Simulation summary

O-site N dopant in amorphous InGaZnO (In/Ga/Zn = 5/1/6), at an O site originally bonded to In at 1.99 Å, In at 2.19 Å, In at 2.20 Å, In at 2.24 Å | r2SCAN (remark: a learned potential made the glass; not checked against measurements, and a related check on crystals missed; a single hole may be bound too weakly; one site in one model) | effective correlation energy U -0.40 eV
O-site N dopant in amorphous InGaZnO (In/Ga/Zn = 3/1/1), at an O site originally bonded to Ga at 1.87 Å, In at 2.18 Å, In at 2.25 Å, In at 2.30 Å | HISS (remark: a learned potential made the glass; not checked against measurements, and a related check on crystals missed; a single hole may be bound too weakly; one site in one model) | effective correlation energy U 0.08 eV